When an O atom (bonded to 2 In and 1 Zn; 3.19 Å from the defect) at an O vacancy holding one H (charge -1; as H on metal; the missing O was bonded to 1 In, 1 Ga and 2 Zn; nearest metals Ga at 1.7 Å, Zn at 2.1 Å, In at 2.5 Å, Zn at 2.9 Å and Zn at 3.5 Å) in a-In–Ga–Zn–O with cation ratio In:Ga:Zn = 4:2:3 is calculated with HSE06 on r2SCAN geometries (remark: such values missed their lab check; a learned potential made the glass; it may ionize in a larger cell; metals trap two of the electrons, and in HSE06 such forms are almost never as stable as charge +1), the quadrupole coupling C_Q of ¹⁷O is 4.65 MHz. We ran ωB97M-V//r2SCAN+rVV10 on Hf(NMe2)4 adsorbed on hydroxylated monoclinic ZrO2(-111), with 4.5 bridging OH per nm² (coverage 0.75 per nm², intact) (remark: not checked against measurements; a bond of the surface opens) and found that its adsorption energy (negative if bound) is -3.26 eV. We ran r2SCAN+rVV10 on WCl5 adsorbed on a full inhibitor layer of bis(dimethylamino)dimethylsilane (bound by SiMe2(NMe2)2 → SiC4H12N* + C2H6N*; 1.1 per nm²), less one molecule per cell, on clean TiN (100) facet (1.78 nm² cell) (remark: its electronic state is in doubt) and found that its shortest distance from the molecule's Cl to the surface's Ti is 2.43 Å, its shortest distance from the molecule's W to the surface's N is 2.14 Å, its height of the precursor's W above the undisturbed layer's top heavy atom is -0.7 Å and its net Bader charge of the adsorbed molecule is -1.43 e. We ran scalar-relativistic CCSD(T) on an isolated pair of neutral Zr and Xe atoms (lowest electronic state found, head-on collision, by centre-of-mass energy) (remark: not checked against measurements) and found that its distance of closest approach (at 1 eV) is 2.576 Å, its distance of closest approach (at 3 eV) is 2.276 Å, its distance of closest approach (at 10 eV) is 1.939 Å, its distance of closest approach (at 30 eV) is 1.624 Å, its distance of closest approach (at 100 eV) is 1.282 Å and its distance of closest approach (at 300 eV) is 0.980 Å. When diffusion of the interstitial C along the Σ3 (111)[1-10] symmetric tilt grain boundary in CsCl-type NiAl is calculated with r²SCAN (remark: not checked against measurements), the migration barrier (along [1-10]) is 0.91 eV, the migration barrier (along [11-2]) is 0.91 eV, the migration barrier in the easiest direction minus the bulk's is 0.48 eV and the migration barrier in the easiest direction minus the bulk's, plus the segregation energy is -0.84 eV. We ran RPBE on a substitutional indium dopant in fcc gold (remark: the same calculation in PBEsol missed its lab check) and found that its relaxation volume is 3.7 Å³, its slope of the formation energy with tensile biaxial strain in the (111) plane is -16 meV/% and its slope of the formation energy with tensile strain under uniaxial stress along [100] is -2 meV/%. When N_i at the (011) twin boundary in TiSi₂ (C54) (0.88 solute atoms per nm², with a the shortest axis and c the longest) is calculated with r²SCAN (remark: not checked against measurements), the segregation energy from the same sort of site in bulk TiSi2 (negative if bound) (most stable site) is -0.31 eV. We ran B3LYP-D4/C-PCM on the second transition state in the aqueous cleavage of the Si-O bond of Si(OH)3-OCH3 (a cluster model of deposited SiO2) by HF2⁻ (3 further explicit waters, etchant at 1 mol/L, associative path; at this point: H transfer) and found that its Si-O distance (bond to the leaving group) is 1.799 Å and its magnitude of the imaginary frequency is 456 cm-1. We ran r²SCAN on an In atom (bonded to 5 O and 1 H; to 6 O without the defect; 2.00 Å from the defect) at an O vacancy holding one H (charge -1; as H on metal; the missing O was bonded to 3 In and 1 Zn; nearest metals In at 1.7 Å, In at 2.3 Å, In at 2.5 Å, In at 2.5 Å and Zn at 3.5 Å) in amorphous indium zinc oxide with an atomic In:Zn ratio of 1:1 (remark: not checked against measurements; a learned potential made the glass; it may ionize in a larger cell; metals trap two of the electrons, and in HSE06 such forms are almost never as stable as charge +1; without the cell's charged background, about 0.2 eV higher per unit of positive charge; with the core hole its sign may differ) and found that its initial-state In 1s binding-energy shift (relative to its element's mean in the defect-free film) is 0.25 eV and its initial-state In 1s binding-energy shift (relative to the same atom without the defect) is 0.21 eV. When the reaction NH2* + H* → NH3(g) (recombinative desorption) at an adatom and the nearest rest atom (N-H and Ga-NH2) on otherwise H-covered GaN(0001)-(2×2) N-adatom surface (1.05 nm² cell) is calculated with transition-state theory on HSE06-D3(BJ)//r2SCAN+rVV10 (remark: r2SCAN+rVV10 missed its lab check on barriers; the products lie above the transition state), the log10 of the rate constant of crossing the barrier in s⁻¹ (700 °C) is 2.9, the log10 of the rate constant of crossing the barrier in s⁻¹ (900 °C) is 4.6 and the log10 of the rate constant of crossing the barrier in s⁻¹ (1100 °C) is 5.7. We ran r²SCAN on a Ga atom (neighbours O at 1.81, 1.84 and 1.92 Å; H at 1.60 Å; nearest metal Ga at 2.93 Å; 1.6 Å from the defect) at an O vacancy holding two H (charge 0; as two H on metals; the missing O was bonded to 1 In and 2 Ga; nearest metals Ga at 1.8 Å, In at 2.1 Å, Ga at 2.9 Å, Ga at 3.0 Å and Ga at 3.3 Å) in amorphous indium gallium oxide with an atomic In:Ga ratio of 1:1 (remark: such values missed their lab check; a learned potential made the glass; includes a lasting rearrangement of the glass) and found that its quadrupole coupling C_Q of ⁷¹Ga is -17.9 MHz and its field-gradient asymmetry η is 0.71. When gaseous Ru(allyl)2 is calculated with PBE0-D3(BJ) (remark: a ground state's spin is unsure), the shortest Ru-C distance (centre to ligand) is 2.047 Å, the longest Ru-C distance (centre to ligand) is 2.162 Å, the intrinsic atomic orbital charge on the central Ru is 0.54 e and the Bader charge on the central Ru is 0.59 e. We ran transition-state theory on ωB97M-V//r2SCAN+rVV10 on MoO2Cl2 adsorbed on a full inhibitor layer of acetic acid (bound by AcOH + OH* → C2H3O2* + H2O; 3.9 per nm²) on OH-terminated amorphous Ta₂O₅ (4.7 OH nm⁻²) (1.27 nm² cell) (remark: not checked against measurements; one patch of a glass that a learned potential made; the slab has a lower form; with estimated vibrations) and found that its Arrhenius activation energy of molecular desorption (400 °C) is 1.40 eV, its log10 of the rate constant of molecular desorption in s⁻¹ (250 °C) is 5.3, its log10 of the rate constant of molecular desorption in s⁻¹ (400 °C) is 8.3 and its log10 of the rate constant of molecular desorption in s⁻¹ (550 °C) is 10.2. When the gas-phase dissociation InMe3(thf) → InMe2(thf) + CH3 (thf: tetrahydrofuran) is calculated with r2SCAN-D4//ωB97X-D3(BJ) (remark: not checked against measurements), the bond dissociation energy at 0 K is 2.54 eV. When the reaction Mo(OH)Cl4* → MoOCl4* + H* on Mo(321) is calculated with r2SCAN+rVV10//rev-vdW-DF2 (remark: this method puts whole depositions too far uphill), the reaction energy (each species adsorbed separately) is -1.08 eV. We ran optB88-vdW on rev-vdW-DF2 geometries on an ordered monolayer of the sulfonic acid C10H5F17O3S (R-SO3H → RSO3* + ½ H2, R = 1H,1H,2H,2H-perfluorodecyl) on bare (110)-oriented tungsten surface (2.83 molecules per nm², 1 per cell) (remark: this kind of calculation missed its lab check; such changes were mostly too negative; noisy by about 0.05 eV) and found that its change in work function on coating is -1.95 eV. We ran scalar-relativistic ωB97M-V on the zinc–ruthenium neutral-atom pair in isolation (lowest electronic state found, relative to the separate atoms) (remark: not checked against measurements) and found that its interaction energy (0.3 Å apart) is 8355.4 eV, its interaction energy (0.35 Å apart) is 5614.8 eV, its interaction energy (0.4 Å apart) is 3885.9 eV, its interaction energy (0.45 Å apart) is 2787.1 eV, its interaction energy (0.5 Å apart) is 2046.8 eV and its interaction energy (0.6 Å apart) is 1069.6 eV. When a Ga atom (bonded to 4 O; 3.60 Å from the defect) at an O vacancy holding two H (charge 0; as two H on metals; the missing O was bonded to 2 In, 1 Ga and 1 Zn; nearest metals Ga at 2.2 Å, Zn at 2.2 Å, In at 2.2 Å, In at 2.3 Å and In at 3.6 Å) in a-In–Ga–Zn–O with cation ratio In:Ga:Zn = 10:1:1 is calculated with HSE06 on r2SCAN geometries (remark: such values missed their lab check; a learned potential made the glass), the quadrupole coupling C_Q of ⁷¹Ga is -15.7 MHz. When a vacancy of O beside a vacancy of O in the same plane in free-standing monolayer SnO is calculated with HSE (remark: such values missed their lab check), the transition level above valence band (+1/0) is 1.52 eV, the transition level below conduction band (+1/0) is 2.47 eV, the transition level relative to the vacuum level (+1/0) is -4.58 eV, the transition level above valence band (0/-1) is 2.79 eV, the transition level below conduction band (0/-1) is 1.20 eV and the transition level relative to the vacuum level (0/-1) is -3.31 eV. When a native silicon interstitial in beta-silicon nitride (charge +1, spin 1/2, about S6 symmetry, nucleus: N with 3 Si at 1.75 to 1.77 Å, 2.52 Å from the atom with the most spin, mean of 6 alike) is calculated with HSE, the net p spin on the atom (in its PAW sphere) is 0.009 electrons. When CC(CF₃)O/Ir(211) is calculated with rev-vdW-DF2, the net Bader charge on the adsorbate is -0.86 e, the work function change on adsorption (one adsorbate per 1.09 nm²) is 0.38 eV and the highest harmonic wavenumber of the adsorbate is 1211 cm-1. When loss of a neutral Mo atom on electron ionization of gaseous Mo(PF₃) to leave PF₃⁺ and 2 free electrons is calculated with r2SCAN-D4//ωB97X-D3(BJ) (remark: not checked against measurements; a ground state's spin is unsure), the thermochemical threshold energy at 0 K is 11.20 eV. When H migration by the interstitial mechanism in Ti2AlC [P63/mmc] (at the highest saddle for diffusion in three dimensions, H next to 1 C) is calculated with r²SCAN, the shortest H-C distance is 1.12 Å, the distance of H from the nearest ideal C site is 1.04 Å and the length of H's hop is 1.51 Å. We ran HSE06 on r2SCAN+rVV10 geometries on an unsupported (100) nanosheet comprising 7 cationic layers of t-Hf₀.₅Zr₀.₅O₂ (P42/nmc) (indexed on a 3.6 × 3.6 × 5.2 Å cell, Hf and Zr in alternate planes, bare) (remark: not checked against measurements; the film left that phase as it relaxed, and what it became depends on the search) and found that its excess energy per surface area (mean of both faces, relative to the crystal) is 1.409 J/m², its energy relative to the bulk monoclinic (P21/c) phase is 590.3 meV per cation and its magnitude of the difference between its faces' vacuum levels is 0.00 eV.